Within HSE06, BiSc6As3P2 in C2/m, #12 is found to have a theoretical band gap of 0.0 eV.
Within r2SCAN, ThNa2P2 in P-3m1, #164 is found to have a theoretical band gap of 1.7 eV.
Within HSE06, AgCuIn2S4 in I-4 is found to have a theoretical band gap of 1.2 eV.
C22H8F8I4 in P-1 was studied in HSE06, where its theoretical band gap equals 3.8 eV.
Within r2SCAN, TaAgS3 in Pnma, #62 is found to have a theoretical band gap of 0.8 eV.
Within r2SCAN, Sc3Hf3NbN8 in R-3m is found to have a theoretical band gap of 0.0 eV.
Within HSE06, InAuP2 in C2/m, #12 is found to have a theoretical band gap of 0.0 eV.
CaMn2Cm2Ti2O12 in P1 was studied in HSE06, where its theoretical band gap equals 3.0 eV.
Within HSE06, Y7RhS5 in Cmcm is found to have a theoretical band gap of 0.0 eV.
Within HSE06, Na6O5AsI in F-43m, #216 is found to have a theoretical band gap of 3.6 eV.
Within HSE06, Pt5PdFe6 in Immm, #71 is found to have a theoretical band gap of 0.0 eV.
AgFr2AsBr6 in Fm-3m, #225 was studied in HSE06, where its theoretical band gap equals 1.4 eV.